Calculated properties

At the PBEsol level, Si: the Si(001) surface with 1 C, 1 O and 1 H added, structure 0883b3 shows an E − E<sub>initial</sub> of 0.11 eV.